First-principles data

compound & case & theory & remark & result \\
\hline
uncovered (111) face of copper & Cl atom (bonded to Al; Cl-Al 2.18 Å) of intact adsorbed Al2Cl6, adsorbed at a surface density of 1.14 × 10¹⁴ per cm² & r2SCAN on r2SCAN+rVV10 geometries & partly dissociated, with a bond stretched by over 18%; at best metastable, as a reacted form is lower & ground-state q$_{Bader}$(Cl) -0.76 e; Bader charge on core-ionised Cl, counting the hole's positive charge -0.07 e; screening electrons gained by the adsorbate with the core hole (Bader count, which overstates charge transfer) 0.59 \\
unfunctionalized (10$\bar{1}$0) face of ZnO in the wurtzite structure & Cl atom (in Cl3Si; bonded to Si; one of 2 alike) of the adsorbed product of the step SiCl3* → SiCl2* + Cl* (earlier: Si2Cl6 dissociates at its bond to SiCl3; SiCl3 = trichlorosilyl), adsorbed at a surface density of 0.75 × 10¹⁴ per cm² & r2SCAN on r2SCAN+rVV10 geometries & the product may have lower forms & ground-state q$_{Bader}$(Cl) -0.74 e; Bader charge on core-ionised Cl, counting the hole's positive charge 0.01 e; screening electrons gained by the adsorbate with the core hole (Bader count, which overstates charge transfer) 0.29 \\
bare Ta(110) & Cl atom (bonded to 3 Ta of the surface; one of 2 alike) of reacted BCl3 (split into BCl (on Ta) and 2 × Cl (on Ta)), coverage 0.81 per nm² & r2SCAN on r2SCAN+rVV10 geometries & other products may be lower & ground-state q$_{Bader}$(Cl) -0.70 e; Bader charge on core-ionised Cl, counting the hole's positive charge -0.15 e; screening electrons gained by the adsorbate with the core hole (Bader count, which overstates charge transfer) 0.50; range of initial-state Cl 2p3/2 core-level shifts among like atoms (max − min) 0.11 eV \\
fluorinated β-Ga$_{2}$O$_{3}$(010) (terminal F 2.9 nm⁻², bridging F 8.7 nm⁻²) & Cl atom (in Cl3Hf; bonded to Hf; one of 2 alike) of reacted HfCl4 (split into Cl3Hf (on F and Ga) and Cl (on Ga)), adsorbed at a surface density of 0.73 × 10¹⁴ per cm² & r2SCAN on r2SCAN+rVV10 geometries & the surface is metastable, as it has a lower form; other products may be lower & ground-state q$_{Bader}$(Cl) -0.57 e; Bader charge on core-ionised Cl, counting the hole's positive charge 0.12 e; screening electrons gained by the adsorbate with the core hole (Bader count, which overstates charge transfer) 0.17; range of initial-state Cl 2p3/2 core-level shifts among like atoms (max − min) 0.15 eV \\